Simulation summary

r2SCAN run on (111)-oriented Si slab terminated with one H per top atom and then given 0.9 F-for-H substitutions per nm², recoil ejection of F from the surface, F recoil perpendicular to and away from the surface, outermost site, 1 F–Si surface bond, cell area 1.15 nm², 0 K (remark: this method missed its lab check on differences between elements' cohesive energies) finished: neutral F removal energy at frozen geometry = 5.82 eV
PBEsol on r2SCAN geometries run on amorphous SiO₂ with free OH at a surface density of 1.4 groups/nm², recoil ejection of OH from the surface, 1.45 nm² cell, 0 K, initial velocity along the outward normal given to the whole OH unit, which is anchored by 1 O-Si bond and whose O sits 0.11 Å below the top atom (remark: not checked against measurements; a learned potential made the glass) finished: energy required to fully detach neutral OH without re-optimisation of either fragment = 6.15 eV
PBEsol on r2SCAN geometries run on (100)-oriented Si₀.₅Ge₀.₅ (2×1 reconstruction, starting termination of one H per dimer atom, subsequent HCl uptake of 2.4 nm⁻²), recoil ejection of SiCl3 from the surface, 1.22 nm² cell, 0 K, initial velocity along the outward normal given to the whole SiCl₃ unit, which is anchored by 1 Si-Ge bond and whose Si sits 1.08 Å below the top atom (remark: not checked against measurements) finished: energy required to fully detach neutral SiCl₃ without re-optimisation of either fragment = 2.80 eV
HSE06 on r2SCAN geometries run on β-Si3N4(0001) with 6.0 OH and 6.0 NH per nm², recoil ejection of H from the surface, kick along the outward normal to the H atom, which has 1 H-O bond to the surface and lies 0.07 Å below the highest atom, 1.50 nm² cell at 0 K (remark: not checked against measurements) finished: neutral H removal energy at frozen geometry = 5.28 eV